Simulation summary

Formula; Space group; System; Functional; Remark; Work function Φ [eV]; expt.
Ca4Ag2ZnGa; #166; (11-20) facet, 12.8 Å slab; DFT-PBEsol; -; 3.12; -
TaW4; I4/m; (100) surface, 14.2 Å film; hybrid DFT (HSE06); -; 4.39; -
GdCu; -; slab cut parallel to the (110) plane, roughly 12 Å in thickness, outermost Cu sites occupied by In; DFT (r2SCAN); -; 3.09; -
Pt; #194; (10-11) facet, 8.6 Å slab; TM; -; 5.53; Pt (Fm-3m): work function = 5.4 eV
NbPtGe; Pnma; (001) surface, 7.5 Å film; DFT (r2SCAN); -; 4.46; -
U2Co3Si; #194; (10-10) facet, 4.4 Å slab; DFT-PBEsol; doubtful; 3.53; -
Ti5TaN6; #12; (010) facet, 13.5 Å slab; DFT (r2SCAN); -; 3.06; -
Sr2Sb2Te; -; (101) film, about 12 Å thick (on the ordered crystal's own axes), with Nb for the outermost Sb; DFT-PBEsol; -; 2.86; -
V2AlC; #160; (11-20) facet, 5.8 Å slab; DFT (r2SCAN); -; 4.16; -
Nb6Mo5Cu; #71; (001) facet, 13.5 Å slab; BEEF-vdW; -; 4.88; -
Zr4Ag3; #139; (100) facet, 8.4 Å slab; DFT-PBEsol; -; 3.53; -
Ti5Sb3; #140; (101) facet, 7.2 Å slab; DFT (LDA); -; 3.87; -
LaCoBN; #129; (100) facet, 16.6 Å slab; DFT (r2SCAN); -; 2.93; -
Ti2Pt2InBi; #122; (110) facet, 4.4 Å slab; rMS-RPBEl; -; 3.95; -
TaTcIrAl; #216; (110) facet, 13.1 Å slab; r²SCAN+SOC; -; 4.69; -
IrRh3; #47; (110) facet, 4.4 Å slab; DFT-PBEsol; -; 5.39; -
SrReO3; #12; (001) facet, 12.5 Å slab; DFT (r2SCAN); -; 3.39; -
HfWSi; -; (100) film, about 10 Å thick, with Ti for the outermost Hf; DFT (r2SCAN); -; 3.09; -
Pt2GeSi; Pmma; (100) surface, 9.8 Å film; DFT-PBEsol; -; 4.87; -
Zr3NbSe8; #166; two-dimensional crystal, number of layers: 2; TM; -; 5.17; -
MoVS4; -; neutral vanadium-on-molybdenum antisite in a sheet, 36-atom host supercell; DFT (LDA); -; 6.18; -
LaYCu2Si2; P-3m1; (11-20) surface, 8.3 Å film; MS-PBEl; doubtful: the cells may differ in a second way, such as a distortion that only some of them made, so their differences needn't come from the stated change; 3.33; -
Ca2CuFeO3S; -; slab cut parallel to the (100) plane, roughly 8 Å in thickness, outermost Fe sites occupied by Co; optPBE-vdW; -; 4.31; -
MgTi4O8; #216; (001) facet, 8.4 Å slab; BEEF-vdW; -; 3.62; -
SmCu2In; Fm-3m; (110) surface, 7.1 Å film; DFT-PBEsol; not the ground state; 3.15; -
Y2Zn2Al; -; slab cut parallel to the (100) plane, approximately 10 Å thick, indexed in the ordered unit cell, with Gd on the outermost Y sites; DFT (r2SCAN); -; 2.85; -
LaPd2Ga; #194; (10-10) facet, 3.8 Å slab; DFT-PBEsol; -; 3.25; -
Ni2SnSb; #187; (11-20) facet, 3.9 Å slab; DFT-PBEsol; -; 4.52; -
Pd3Te2; #72; (010) facet, 5.5 Å slab; DFT-PBEsol; -; 4.60; -
L21 ScPt2In; -; (110) facet, 11.5 Å slab; DFT (r2SCAN); -; 4.16; -
ZrIr; #63; (001) facet, 4.3 Å slab; DFT-PBEsol; -; 3.97; -
Mn3Co3Si2; R3m; (11-20) surface, 7.9 Å film; DFT (LDA); -; 4.30; -